First-principles data

Within HSE, monoclinic Rb2HOCl in P21/m is found to have a formation energy of -1.62 eV atom⁻¹. Within GGA-PBEsol, Zr_La in trigonal La3Pd2CuAl3 in P31m (1 in 9) is found to have an energy of substitution of 0.49 eV. Within r²SCAN+rVV10, monoclinic ordered Sb8Te0.5Se2.5 in P2/m is found to have an average nearest-neighbor distance around Te (CN = 3) of 3.106 angstrom and an average nearest-neighbor distance around Se (CN = 3) of 2.885 angstrom. The (110) face of tetragonal V2Sn in I4/mmm (9.1 Å film) was studied in HSE, where its computed energy band gap equals 0.00 eV.